Computed values

Compound  Symmetry  Functional  μ_orb of the most magnetic atom (r2SCAN) [μB]
Zr3Co8Zn  R3m  r²SCAN with spin-orbit coupling in second variation  0.079
LaMnSbO6  P312  r²SCAN with spin-orbit coupling in second variation  -0.018
Fe7Co  Im-3m  r²SCAN with spin-orbit coupling in second variation  0.041
Fe3Ni12Zn  P4/mmm  r²SCAN with spin-orbit coupling in second variation  0.044
Fe6AlGe  P4/mmm  r²SCAN with spin-orbit coupling in second variation  0.043
Mn3Pd5  Cmmm  r²SCAN with spin-orbit coupling in second variation  0.005
Fe6CoGe  R-3m  r²SCAN with spin-orbit coupling in second variation  0.042
Zr2Fe3Al  P6_3/mmc  r²SCAN with spin-orbit coupling in second variation  0.043
Co2B  I4/mcm  r²SCAN with spin-orbit coupling in second variation  0.044
Fe8Co  I4/mmm  r²SCAN with spin-orbit coupling in second variation  0.039
Ti2V2Co  I4/mmm  r²SCAN with spin-orbit coupling in second variation  0.036
ZnCoF6  R-3  r²SCAN with spin-orbit coupling in second variation  0.037
Zr3Fe8Cu  R3m  r²SCAN with spin-orbit coupling in second variation  0.043